DFT results

titanium-doped HfO₂, monoclinic P21/c polymorph, 6.25% cation-site doping, lattice-matched to the polar phase's (001) plane under +2% biaxial strain, own minimum-energy orientation, cation disorder from a single Hf₃₀Ti₂O₆₄ SQS | DFT-PBEsol (remark: not checked against measurements) | min(a_pc, b_pc, c_pc): 5.097 Å | length of the middle pseudocubic axis: 5.098 Å | longest pseudocubic lattice constant: 5.323 Å
Sn on Ga's site with added H near the interface of amorphous Al2O3 on amorphous InGa3Zn2O8, 0.7 Å into the amorphous InGa3Zn2O8 from interface 1 | DFT-HSE06 (remark: one site in one model; an unsure charge correction; not checked against measurements) | dissociation energy for release of a free H atom, E_F = E_VBM of a-InGa₃Zn₂O₈: 5.81 eV | binding energy of H relative to a free H atom (positive if bound), Fermi level at midgap of amorphous InGa₃Zn₂O₈: 4.38 eV
Ir (fcc) Σ=5 symmetric tilt GB, GB plane (210), rotation axis [001] | DFT-PBEsol (remark: the same calculation in r2SCAN missed its lab check) | interfacial energy of the grain boundary: 1.799 J/m²
bare Ru(0001), reaction Ru(EtCp)(dmpd) → C14H19Ru* + H* (by C-H scission; Ru(EtCp)(dmpd) = (2,4-dimethylpentadienyl)(ethylcyclopentadienyl)ruthenium) at a full inhibitor layer of butanal (bound by butanal → C4H7O* + ½ H2; 3.8 per nm²), less one molecule per cell,, 1.57 nm² cell | r2SCAN+rVV10 | transition-state Bader charge of the reacting Ru atom: 0.09 e | transition-state Bader charge of the reacting C atom: -0.14 e | transition-state Bader charge of the reacting H atom: -0.06 e
gaseous SrI2, name: strontium diiodide | ωB97X-D3(BJ) | Hirshfeld partial charge on strontium: 0.84 e | net charge on each I atom from Hirshfeld population analysis: -0.42 e
low-density non-crystalline InGaZnO₄ (mass density 4.75 g/cm³), Ga atom (bonded to 4 O; 3.82 Å from the defect) at an O vacancy (charge 0; the missing O was bonded to 1 In and 2 Ga; nearest metals Ga at 1.5 Å, In at 1.9 Å, Ga at 2.7 Å, Zn at 3.2 Å and Zn at 3.3 Å) | DFT-r2SCAN (remark: not checked against measurements; a learned potential made the glass; with the core hole its sign may differ) | Ga 1s binding energy shift in the initial-state approximation, relative to the Ga mean in the pristine film: -0.33 eV | initial-state Ga 1s core-level binding energy shift relative to the same atom in the defect-free structure: -0.17 eV
gas-phase reaction Al(C2H5)F2 → AlF2 + C2H5 | r2SCAN-D4//PBE0-D3(BJ) (remark: not checked against measurements) | molar reaction enthalpy at 298 K: 300.9 kJ mol⁻¹
MgCl₂(10-14) slab, reaction Mg(Me2amd)* + Cl* → Mg vacancy + MgCl(Me2amd)(g) (Me2amd = N,N'-dimethylacetamidinate) at a top Mg atom (originally bonded to 5 Cl), lateral cell area of 1.56 nm² | rev-vdW-DF2//r2SCAN+rVV10 (remark: not checked against measurements) | energy change on desorption of the etch product: 2.79 eV
bare Mo(110) versus bare amorphous Al2O3, initial uptake of MoCl5 after the inhibitor aniline (100 Pa; a full layer wherever it stays), precursor at 10 Pa | transition-state theory on optB88-vdW//r2SCAN+rVV10 (no better than guessing on published processes) (remark: r2SCAN+rVV10 missed its lab check on sticking probabilities; first steps on ideal surfaces, not a film's selectivity; one patch of a glass that a learned potential made; the limits are for a further step that takes 1 s or no time; this approach missed its lab check on selectivity; uptake on bare Al2O3 may be too high) | lower limit of log10 of the uptake rate on Mo(110) over that on bare Al2O3 (400 °C): -1.4 | upper limit of log10 of the uptake rate on Mo(110) over that on bare Al2O3 (400 °C): 0.0
Si(111) surface with all other surface sites capped by H, reaction Cl* + H* → HCl(g) (recombinative desorption) at two neighbouring top atoms (Ge-Cl and Ge-H), 1.15 nm² slab cell | r2SCAN+rVV10 (remark: a state with two lone dangling bonds may have a lower, spin-polarized form) | difference in zero-point energy between the separated products and the reactant state (products minus reactant): -0.06 eV
Si, lithium interstitial | HSE06 + a hydrogenic model with r2SCAN's band mass (remark: a lower state may be missing; this method missed its lab check) | (0/+) charge transition level above the VBM: 1.11 eV | (0/+) charge transition level below the CBM: 0.03 eV [experiment: Si (Fd-3m): defect level below the conduction band 31 meV (for Li, donor, interstitial), defect level below the conduction band 0.03 eV (single crystal, for Li, donor, interstitial)]
Mn at the Mo(001)/TiN(001) coincidence interface, solute replacing the most compressed Mo atom, one per 0.79 nm², 8:9 surface-cell coincidence, 45° rotation, strain on TiN -0.7% and -0.7% | DFT-r2SCAN (remark: not checked against measurements; an idealized interface, with no sites tried inside the TiN) | energy change on moving the solute from a substitutional site in bulk Mo to the segregation site: -0.48 eV